{"compound": "ordered Na0.5Li0.5BNH5", "space_group": "No. 2", "system": "P at the N position, Wyckoff 2i, x = 0.11, y = 0.76, z = 0.14, at equilibrium with the decomposition phases", "method": "r2SCAN with HSE06 band edges", "midgap formation energy [eV]": 0.48}
{"compound": "Ag6GeO4(SO4)", "space_group": "No. 141", "system": "temperature: 300 K", "method": "r2SCAN", "heat-capacity-weighted relative anharmonic linewidth (% of phonon frequency)": 4.4}
{"compound": "LaMnN2", "space_group": "C2", "method": "r2SCAN", "net magnetic moment μ [μB/atom]": 0.0}
{"compound": "VO2Te", "space_group": "No. 12", "method": "r2SCAN", "T_Curie [K]": 131}